First-principles data

VMoGe4 (space group C2/m) was studied in PET-OMAD-S (machine-learned potential), where its volume equals 14.5 Å³ per atom.

Within r2SCAN+rVV10, fluorite-type PtSn2 (space group Fm-3m) is found to have a density of states within about 0.2 eV of the Fermi level of 0.312 states/eV per atom and a mean Fermi velocity of 9.292 10⁵ m/s.